Calculated properties

amorphous HfO2 with 6.7 OH per nm², recoil ejection of OH from the surface, 6.675 eV of recoil energy imparted along the outward normal to the entire OH moiety, attached via 1 O–Hf bond with its O lying 0.54 Å beneath the topmost atom, 1.19 nm² simulation cell, 0 K, single run by r2SCAN molecular dynamics (remark: a learned potential made the glass) -> net restoring force F acting on the recoiling OH at 6.35 fs 2.77 eV/Å, net restoring force F acting on the recoiling OH at 13.46 fs 2.48 eV/Å, net restoring force F acting on the recoiling OH at 20.19 fs 1.92 eV/Å, net restoring force F acting on the recoiling OH at 29.11 fs 1.41 eV/Å, net restoring force F acting on the recoiling OH at 39.61 fs 1.06 eV/Å, net restoring force F acting on the recoiling OH at 51.61 fs 0.66 eV/Å
hydroxylated α-Al2O3(0001), with 15.3 bridging OH per nm², recoil ejection of OH from the surface, kick along the outward normal to the group OH as a whole, which has 2 O-Al bonds to the surface and whose O lies 0.86 Å below the highest atom, 1.37 nm² cell at 0 K, one trajectory after a recoil of 8.56 eV by r2SCAN molecular dynamics (remark: the fragment may still share charge with the slab where its flight was stopped) -> net restoring force F acting on the recoiling OH at 49.03 fs 0.80 eV/Å, net restoring force F acting on the recoiling OH at 57.86 fs 0.70 eV/Å